S replacing Ti at the N-terminated TiN(111)/C54 TiSi2(001) coincidence interface, most stable site, one solute atom per 1.38 nm², matched at 7:19 surface cells, rotated by 4.2°, TiN strained by -3.1% and -3.6%, with a the shortest axis and c the longest
functional: DFT-r2SCAN
remark: an idealized interface, with no sites tried inside the TiN
nearest Si neighbour distance from the S solute: 2.17 Å
nearest Ti neighbour distance from the S solute: 2.49 Å
nearest N neighbour distance from the S solute: 2.70 Å
q_Bader of the S solute: -1.35 e
S solute Voronoi volume: 15.5 Å^3